First-principles data

monoclinic Li3La2NpS6 in C2/m, monoclinic | r2SCAN | electron DOS effective mass: 1.3 mₑ | 300 K effective density of conduction-band states NC: 3.9e+19 cm^-3 | energy separation to the next conduction band of the same spin: 0.33 eV | effective hole mass: 16 mₑ | hole DOS effective mass: 9.3 mₑ | Nv at 300 K: 7.1e+20 cm^-3
monoclinic Rb5Zr2F13 in C2/m, monoclinic | r2SCAN | electron DOS effective mass: 2.8 mₑ | 300 K effective density of conduction-band states NC: 1.2e+20 cm^-3 | ΔE to next CB: 0.10 eV | hole DOS effective mass: 25 mₑ | Nv at 300 K: 3.1e+21 cm^-3 | energy spacing of the two uppermost valence bands: 0.00 eV
CoGeO3 in C2/c | r2SCAN+U | electron DOS effective mass: 0.35 mₑ | 300 K effective density of conduction-band states NC: 5.2e+18 cm^-3 | energy separation to the next conduction band of the same spin: 1.00 eV | effective hole mass: 10 mₑ | hole DOS effective mass: 8.6 mₑ | Nv at 300 K: 6.3e+20 cm^-3
monoclinic RbBe2Br5 in C2, monoclinic | r2SCAN+rVV10 | electron DOS effective mass: 0.37 mₑ | 300 K effective density of conduction-band states NC: 5.7e+18 cm^-3 | ΔE to next CB: 0.41 eV | effective hole mass: 6.0 mₑ | hole DOS effective mass: 13 mₑ | Nv at 300 K: 1.1e+21 cm^-3